First-principles data

We ran rev-vdW-DF2 on an ordered monolayer of the sulfonic acid C6H6O3S (R-SO3H → RSO3* + H*, R = phenyl, H* on a surface anion) on pristine (0001) face of the α polymorph of Al₂O₃ (2-molecule cell, 3.41 molecules/nm²) (remark: not checked against measurements) and found that its ΔE_rxn per molecule (vs uncoated surface + gas, negative if favourable) is -3.05 eV and its area-normalised energy of reaction between the uncoated substrate and the vapour (negative when exothermic) is -10.4 eV/nm². When an ordered monolayer of the aminosilane C6H17NSi (O-H* + R-SiMe2(NMe2) → O-SiMe2R* + HNMe2, R = ethyl) on (0001) plane of low quartz (α-SiO₂) with a silanol number of 9.7 OH/nm² (all geminal) (2-molecule cell, 3.25 molecules/nm²) is calculated with BEEF-vdW on rev-vdW-DF2 geometries (remark: not checked against measurements), the ΔE_rxn per molecule (vs uncoated surface + gas, negative if favourable) is -0.16 eV. We ran BEEF-vdW on rev-vdW-DF2 geometries on an ordered monolayer of the carboxylic acid C9H18O2 (R-COOH → RCOO* + ½ H2, R = octyl) on bare Mo(110) surface (2-molecule cell, 4.09 molecules/nm²) (remark: not checked against measurements; a carboxylate has bent over, and binds through its carbon too) and found that its ΔE_rxn per molecule (vs uncoated surface + gas, negative if favourable) is -2.18 eV. When an ordered monolayer of the sulfonic acid C6H6O3S (R-SO3H → RSO3* + ½ H2, R = phenyl) on bare W(110) surface (1-molecule cell, 3.54 molecules/nm²) is calculated with rev-vdW-DF2 (remark: not checked against measurements), the ΔE_rxn per molecule (vs uncoated surface + gas, negative if favourable) is -2.65 eV, the area-normalised energy of reaction between the uncoated substrate and the vapour (negative when exothermic) is -9.4 eV/nm² and the Φ_bare is 5.09 eV. We ran r2SCAN+rVV10 on rev-vdW-DF2 geometries on an ordered monolayer of the phosphonic acid C11H25O3P (R-PO(OH)2 → RPO3H* + ½ H2, R = undecyl) on bare Cu(111) surface (1-molecule cell, 4.55 molecules/nm²) (remark: not checked against measurements) and found that its ΔE_rxn per molecule (vs uncoated surface + gas, negative if favourable) is -2.45 eV and its Φ_bare is 4.94 eV. When an ordered monolayer of the phosphonic acid C11H25O4P (R-PO(OH)2 → RPO3H* + ½ H2, R = 11-hydroxyundecyl) on bare Co(0001) surface (1-molecule cell, 3.81 molecules/nm²) is calculated with BEEF-vdW on rev-vdW-DF2 geometries (remark: not checked against measurements), the ΔE_rxn per molecule (vs uncoated surface + gas, negative if favourable) is -1.73 eV and the Φ_bare is 5.14 eV. When an ordered monolayer of the thiol C12H26S (R-SH → RS* + ½ H2, R = dodecyl) on bare Ru(0001) surface (1-molecule cell, 3.97 molecules/nm²) is calculated with BEEF-vdW on rev-vdW-DF2 geometries (remark: not checked against measurements), the ΔE_rxn per molecule (vs uncoated surface + gas, negative if favourable) is -2.48 eV and the Φ_bare is 5.23 eV. When an ordered monolayer of the carboxylic acid C12H24O3 (R-COOH → RCOO* + H*, R = 11-hydroxyundecyl, H* on a surface anion) on bare (1̄11) surface of the monoclinic polymorph of HfO₂ (1-molecule cell, 2.29 molecules/nm²) is calculated with BEEF-vdW on rev-vdW-DF2 geometries (remark: not checked against measurements), the ΔE_rxn per molecule (vs uncoated surface + gas, negative if favourable) is -2.85 eV. We ran optB88-vdW on rev-vdW-DF2 geometries on an ordered monolayer of the thiol C2H6S (R-SH → RS* + ½ H2, R = ethyl) on bare TiN(100) (4.48 molecules per nm², 2 per cell) (remark: not checked against measurements) and found that its ΔE_rxn per molecule (vs uncoated surface + gas, negative if favourable) is -1.39 eV. We ran r2SCAN+rVV10 on rev-vdW-DF2 geometries on an ordered monolayer of the carboxylic acid C13H10O2 (R-COOH → RCOO* + H*, R = biphenyl-4-yl, H* on a surface anion) on uncoated Cu₂O(111) substrate (1-molecule cell, 3.23 molecules/nm²) (remark: not checked against measurements; a non-stoichiometric surface may be more stable; protons moved, so the layer isn't quite the equation's product; includes a rearrangement of the surface) and found that its ΔE_rxn per molecule (vs uncoated surface + gas, negative if favourable) is -2.30 eV. We ran r2SCAN+rVV10 on rev-vdW-DF2 geometries on an ordered monolayer of the phosphonic acid C11H25O3P (R-PO(OH)2 → RPO3H* + H*, R = undecyl, H* on a surface anion) on anatase-type TiO₂ with a clean exposed (101) plane (1-molecule cell, 2.58 molecules/nm²) (remark: not checked against measurements) and found that its ΔE_rxn per molecule (vs uncoated surface + gas, negative if favourable) is -3.33 eV. We ran rev-vdW-DF2 on an ordered monolayer of the thiol C12H26S (R-SH → RS* + H*, R = dodecyl, H* on a surface anion) on bare (001) surface of the monoclinic polymorph of WO₃ (1-molecule cell, 1.84 molecules/nm²) (remark: not checked against measurements; protons moved, so the layer isn't quite the equation's product) and found that its ΔE_rxn per molecule (vs uncoated surface + gas, negative if favourable) is -1.75 eV and its area-normalised energy of reaction between the uncoated substrate and the vapour (negative when exothermic) is -3.2 eV/nm².